First-principles data

PBEsol run on Sr₂MoRuO₆(100) (space group No. 87), 11.2 Å film finished: ionization energy = 4.1 eV
r2SCAN+D3(BJ)-ATM run on Cu₂AlGaO₄(11-20) (space group No. 164), 4.4 Å film finished: ionization energy = 4.6 eV
HSE06@PBE run on MgCdTe₂(11-20) (space group No. 156), 9.2 Å film finished: ionization energy = 6.1 eV
LDA run on Ga₂AsSb, slab cut parallel to the (11-20) plane, about 8 Å thick ({110} on the underlying cubic axes) finished: ionization energy = 4.9 eV
HSE06@PBE run on GaAlP₂(11-20) (space group No. 156), 7.6 Å film finished: ionization energy = 6.1 eV
RPBE run on cubic tin(IV) oxide(001) (space group No. 205), 5.1 Å film finished: ionization energy = 7.1 eV; vs measured: SnO2 (P42/mnm): ionisation energy 8.6 eV
HSE06 run on tungsten(IV) sulfide, vanadium on the W site in a sheet, 14.3% V (remark: doubtful: the step to a band edge, which was taken from another method's bands, may not hold here) finished: ionization energy = 6.0 eV
LDA run on Bi₂Sb₄Te₉ (space group No. 12), two-dimensional structure, 2 layers finished: ionization energy = 5.0 eV
PBE+D3 run on PbMgO₂(100) (space group No. 129), 6.4 Å film finished: ionization energy = 4.6 eV
PBE run on Ge₂STe(010) (space group No. 8), 17.9 Å film finished: ionization energy = 4.6 eV
rev-vdW-DF2 run on α-molybdic anhydride, two-dimensional structure, 2 layers finished: ionization energy = 8.7 eV; vs measured: MoO3 (Pnma): ionisation energy 9.5 eV
LDA run on tetragonal copper monoiodide, two-dimensional structure, 5 layers finished: ionization energy = 4.8 eV; vs measured: CuI (F-43m): ionisation energy 6 eV (photoemission threshold)
r2SCAN+D3(BJ) run on MgHgSe2 (space group R3m), (11-20) surface, 4.3 Å film finished: ionization energy = 6.1 eV
HSE06 run on ScAlN₂(010) (space group No. 33), 13.7 Å film finished: ionization energy = 5.3 eV
HSE06 run on SnGeBi₄Se₈ (space group No. 8), two-dimensional structure, 1 layer (remark: doubtful) finished: ionization energy = 5.9 eV
PBEsol run on W₂MoS₆, two-dimensional structure finished: ionization energy = 5.8 eV